First-principles data

Calculations on La₂ScAlO₆ in No. 148 with MACE-MPA-0 (machine-learned potential) yield a ΔE_f of -3.56 eV atom⁻¹.